Compound, Space group, System, Theory, Remark, Result
Ti2InC, P63/mmc, "averaged over orientations, single crystal with fully diffuse surfaces", PBEsol + a Boltzmann size-effect model, not checked against measurements; its bulk resistivity comes from a calculation that missed its lab check, "ρ_film (5 nm, 295 K) 53.6 micro-ohm cm; ρ_film (10 nm, 295 K) 37.1 micro-ohm cm; ρ_film (20 nm, 295 K) 28.0 micro-ohm cm; ρ_film (50 nm, 295 K) 22.3 micro-ohm cm"
non-crystalline In–Ga–Zn oxide with [In]:[Ga]:[Zn] = 2:1:1, -, "Ga atom (bonded to 4 O at 1.82 to 1.88 Å), quenched sample no. 4, free of defects", LAK on r²SCAN geometries, such values missed their lab check; a learned potential made the glass, NQCC C_Q for Ga-71 5.8 MHz
beta-Si3N4, P63/m, "O on N's site next to a vacancy of N, charge 0, on the N site with 3 Si at 1.73 Å and the N site with 3 Si at 1.73 to 1.74 Å, atom: O with 2 Si at 1.65 Å, part of the defect", r²SCAN ΔSCF, such values missed their lab check, O 1s core-level binding energy shift relative to substitutional O on the N site in charge state +1 -1.90 eV; initial-state contribution to the O 1s core-level shift relative to substitutional O on the N site in charge state +1 -2.06 eV; core-hole screening contribution to the O 1s binding-energy shift with respect to substitutional O_N with charge +1 0.16 eV
aqueous-phase ligand exchange equilibrium [Ru(NH3)3(H2O)3]³⁺ + NH3 ⇄ [Ru(NH3)4(H2O)2]³⁺ + H2O, -, -, PBE0-D3(BJ)/SMD//B3LYP-D4 with 12 explicit outer waters, the same calculation in ωB97M-V/SMD missed its lab check; the method's mean absolute error on like measurements is 2.2 log units, base-10 logarithm of the binding constant K at 25 °C 8.6
unsupported (100) nanosheet comprising 6 cationic layers of orthorhombic Pca21-HfO2, -, "polar c axis, -3% in-plane biaxial strain, unpassivated", one-shot HSE06 on r²SCAN+rVV10 orbitals and geometries, not checked against measurements; the k-mesh can miss a band edge, "ionization energy averaged over both surfaces 8.74 eV; depth of the conduction band minimum below the vacuum level, averaged over both faces 3.06 eV; calculated band-gap energy (counting any surface states) 5.68 eV"
surface reaction RuCl2(CO)3(ads) + H(ads) → RuCl(CO)3(ads) + HCl(ads) on Ru(0001), -, -, RPBE//rev-vdW-DF2, "only an estimate, as no saddle converged", activation energy relative to the separately adsorbed reactants 1.49 eV
Al3O3N with an amorphous structure, -, "one H2O molecule, most favorable site in one cell, center to nearest glass atom 2.27 Å before insertion, shortest contact after insertion 1.58 Å for H–O, no thermal motion", r²SCAN+rVV10, "a learned potential made the glass; for the intact gas, which may also react with the glass", "highest harmonic frequency from the guest-only partial Hessian 3590 1/cm; 2nd highest harmonic frequency of the guest (host atoms fixed) 2840 1/cm; 3rd highest harmonic eigenfrequency of the guest with the glass immobilised 1610 1/cm; guest harm. vib. freq. (4th highest, glass fixed) 1080 1/cm; guest harm. vib. freq. (5th highest, glass fixed) 860 1/cm; guest harm. vib. freq. (6th highest, glass fixed) 600 1/cm"
adsorbed SiH3Cl on the Si-terminated (011) surface of MnP-type RhSi (axis convention b < a < c), -, -, optB88-vdW//rev-vdW-DF2, "the same calculation in rev-vdW-DF2 missed its lab check on binding energies; some starts fell apart, so it may be short-lived", "ΔG of adsorption at 200 °C and a pressure of 10 Pa, harmonic adsorbate model 0.60 eV; ΔG of adsorption at 300 °C and a pressure of 10 Pa, harmonic adsorbate model 0.84 eV; ΔG of adsorption at 400 °C and a pressure of 10 Pa, harmonic adsorbate model 1.07 eV"
4H polytype of SiC (P6₃mc) with tin substituted for 6.25% of its silicon atoms (3.0×10²¹ dopants per cm³), -, "periodically repeated neutral dopants, h site coordinated by 4 C, r2SCAN lattice constants of the pristine host, site symmetry 3m, no SOC", HSE06 on r²SCAN geometries, "not checked against measurements; another form is close in energy, and other methods may prefer it", "M_rms·V_cell for dopant scattering of electrons (q = 1.18 Å⁻¹, states 0.00 eV from Ec) 20 eV Å³"
gas-phase reaction TaF4Br → TaF4 + Br, -, -, a collision-limit estimate on r²SCAN-D4//PBE0-D3(BJ), not checked against measurements, "upper-bound log10 k(p→∞) at 200 °C, with k in s⁻¹ -22.3; upper-bound log10 k(p→∞) at 300 °C, with k in s⁻¹ -15.5; upper-bound log10 k(p→∞) at 400 °C, with k in s⁻¹ -10.7"
β-Ga2O3, C2/m, "F on O's site next to N on O's site, in its lowest form at each charge", DD-r²SCAN, the pair may not be bound; not checked against measurements, "V_rel (q = +2, EF = VBM) 5.2 Å^3; relaxation volume of the defect with charge +2, electron chemical potential at the CBM 19.6 Å^3; change in formation energy per unit tensile biaxial strain in the (001) plane for charge state +2 with the Fermi level at the valence band maximum -220 meV/%; linear coefficient of E_f(ε) for uniaxial stress in the [100] direction, ε > 0 in tension, charge state +2, εF at the VBM -102 meV/%"
amorphous Al2O3 with 7.2 OH groups/nm², -, "surface Al atom (bonded to 5 O, and to Br of the adsorbate; 2.0 Å below the adsorbate-free surface's top heavy atom) beside intact adsorbed HfBr4, adsorbed at an areal density of 0.90/nm²", r²SCAN on r²SCAN+rVV10 geometries, "one small patch, and a learned potential made the glass; the surface is metastable, as it has a lower form; a bond of the surface opens", "Q_Bader of Al (ground state) 2.50 e; Al Bader charge (core-hole state, incl. hole charge) 2.85 e"
cleavage of adsorbed SiF3N(CH3)2 into adsorbed SiF2N(CH3)2 and one F adatom on the Si-terminated (021) face of TiSi2 in the C49 structure (lattice constants ordered a < c < b), -, -, r²SCAN+rVV10//rev-vdW-DF2, not checked against measurements, ΔE_rxn (species adsorbed separately) -0.38 eV
non-crystalline In–Ga–Zn oxide with [In]:[Ga]:[Zn] = 2:1:2, -, "Zn atom (bonded to 4 O; 3.69 Å from the defect) at interstitial H (charge -1; as H on metal; nearest metals In at 1.9 Å, In at 2.0 Å, Zn at 3.1 Å, Zn at 3.3 Å and Zn at 3.5 Å)", r²SCAN, such values missed their lab check; a learned potential made the glass; usually not the lowest form at this charge; includes a lasting rearrangement of the glass, ⁶⁷Zn C_Q 34.4 MHz; electric-field-gradient (EFG) asymmetry η 0.77
(0001) facet of LaF3, -, "ligand transfer F* + Hhfac → hfac* + HF, which hands hfac to a top La atom (originally bonded to 9 F), periodic surface cell, 1.33 nm² in area", r²SCAN+rVV10, -, "ZPE correction to the adsorption energy before reaction 0.03 eV; zero-point energy correction to the reaction energy, from separated reactants to separated products -0.08 eV"
gaseous VO(OMe)2, -, name: dimethoxooxovanadium, ωB97M-V without VV10//ωB97X-D3(BJ), -, permanent dipole moment 1.26 D